Simulation summary

Q: What does r2SCAN+U give for TlNb₃VCl₁₁ (Pnma, #62)?
A: The hole effective mass along b is 23 mₑ and the hole effective mass along c is 30 mₑ.

Task: estimate the r2SCAN+rVV10 result for C₅H₆OS₂ (Pna2₁, #33).
Answer: hole effective mass along b 10 mₑ, hole effective mass along c 14 mₑ and hole eff. mass (a direction) 36 mₑ